Calculated properties

Formula & Space group & Method & Real part ε1 of the complex permittivity for 633 nm light & Dielectric loss factor ε″ at 633 nm wavelength \\
\hline
orthorhombic BaLaAg10 & Pmmm, orthorhombic & r²SCAN & -10 & 10 \\
SrMgNiGe2 & I-4m2 & r²SCAN & 5.7 & 15 \\
tetragonal Y4ScMg & P4/mmm, tetragonal & r²SCAN & -0.39 & 16 \\
orthorhombic Ca2PdSn & Amm2, orthorhombic & r²SCAN & -6.2 & 12 \\